Simulation summary

crystal	space group	case	theory	remark	result
TaMoW6	R-3m	1 + 1 superlattice	r²SCAN	-	DOS near EF (about ±0.4 eV) 0.403 states/eV per atom
BaNiPdAs2	P21/m	1 + 1 superlattice	GGA-PBE	-	DOS near EF (about ±0.4 eV) 0.685 states/eV per atom
CdSc2Se4	-	sheet, two layers, parallel, Se over Se	GGA-PBEsol	-	IP 5.55 eV
HfZrS2Se2	P3m1	1 + 1 superlattice	PET-MAD-S 1.6+D3(BJ) (machine-learned potential)	-	elastic stiffness c44 7.93 GPa
tin(IV) sulfide (SnS2)	-	freestanding sheet	PBE+D3(BJ)	-	electron affinity χ 5.17 eV
Ba3SrBiSb	Pmmm	2 + 2 superlattice	MACE-MPA-0 (machine-learned potential)	-	polycrystalline shear modulus in the Voigt-Reuss-Hill approximation 12.49 GPa; isotropic Young's modulus in the Voigt–Reuss–Hill (VRH) scheme 31.46 GPa
B2AsSb	R3m	-	DFT-LDA	-	volume per atom 15.5 Å³ per atom
TiTaSi4	F222	-	GGA-PBE	-	formation energy -0.52 eV atom⁻¹
titanium(IV) sulfide (TiS2)	-	freestanding sheet, two layers, turned 180°, S over Ti	vdW-DF2	-	electron affinity χ 5.90 eV
NbWSe4	P-6m2	-	r²SCAN	-	DOS near EF (about ±0.4 eV) 0.377 states/eV per atom
SnSeTe	-	freestanding sheet, two layers, turned 180°, Te over Se	revPBE+D3(BJ)	-	DOS near EF (about ±0.2 eV) 0.371 states/eV per atom; interlayer binding energy of the bilayer 0.344 J m⁻²
CdZnSeTe	R3m	-	GGA-PBEsol	-	me* 0.07 m0
CaPbSn2F4I4	P4mm	2 + 2 superlattice	rev-vdW-DF2	-	volume per atom 25.5 Å³ per atom
WS2	P63/mmc	-	rev-vdW-DF2	-	me* 0.53 m0
bismuth scandate (BiScO3)	R3c	-	GGA-PBEsol	-	me* 0.73 m0
Pb3CdTe2Se2	Cm	1 + 1 superlattice	GFN1-xTB (tight binding)	-	volume per atom 27.6 Å³ per atom
InGaSe2	-	freestanding sheet, two layers, turned 180°, Se over a hollow	DFT-LDA	doubtful	IP 5.93 eV
TaWSiGe	Pmm2	1 + 1 superlattice	PW91	-	formation energy -0.01 eV atom⁻¹
Sb2SeTe2	-	freestanding sheet	MS2	doubtful: it includes the strain energy of another functional's geometry	formation energy -0.12 eV atom⁻¹
WSSe	-	freestanding sheet, two layers, turned 180°, Se over a hollow	PBE+D3(BJ)	-	interlayer binding energy of the bilayer 0.503 J m⁻²
Co2AgPd	P-6m2	4 + 4 superlattice	EAM (force field)	-	volume per atom 13.7 Å³ per atom
PtSSe	-	freestanding sheet	LDA (VWN)	-	calculated minimum vertical band gap 1.577 eV
WVSeSTe2	P3m1	2 + 2 superlattice	DFT-LDA	-	formation energy -0.50 eV atom⁻¹
Tl2Al2SSe3	P3m1	-	PBE+D3(BJ)	-	volume per atom 26.2 Å³ per atom